r2SCAN gives tetragonal Hf₂CuAu₃ in P4mm, #99 a fractional change in magnetic moment per fractional change in volume of 0.19 and a bulk modulus of 162 GPa.